HCOO adsorbate on Ru(0001) with an existing adlayer of 1.9 C5H4Me per nm², 1.59 nm² of surface per periodic cell
functional: RPBE//rev-vdW-DF2
remark: the same calculation in rev-vdW-DF2 missed its lab check on clean surfaces; the clean surface's cell may differ in width
shift in adsorption energy vs. the clean surface (positive if weaker): -0.06 eV

SiH3 on iPr-amd-precovered Co/Si-terminated CoSi(100) (1.3 iPr-amd/nm²), 1.56 nm² cell, iPr-amd: N,N'-diisopropylacetamidinate
functional: RPBE//rev-vdW-DF2
remark: the same calculation in rev-vdW-DF2 missed its lab check on clean surfaces; the clean surface's cell may differ in width
shift in adsorption energy vs. the clean surface (positive if weaker): -0.01 eV

SiH2Cl2 adsorbed on Si-terminated TaSi2(10-12) precovered with 7.9 Br per nm², 1.53 nm² cell
functional: RPBE//rev-vdW-DF2
remark: the same calculation in rev-vdW-DF2 missed its lab check on clean surfaces; the surface itself rearranges; an adsorbed state may be short-lived; it may split as it lands; the layer has a lower arrangement that the search missed; may include a further rebuilding of the surface; it binds differently on the clean surface
shift in adsorption energy vs. the clean surface (positive if weaker): 0.13 eV

MoCl4 adsorbed on Mo(110) precovered with 14.3 Al per nm², 1.12 nm² cell
functional: rev-vdW-DF2
remark: this method missed its lab check on clean surfaces; it may split as it lands; an adsorbed state may be short-lived
shift in adsorption energy vs. the clean surface (positive if weaker): 2.14 eV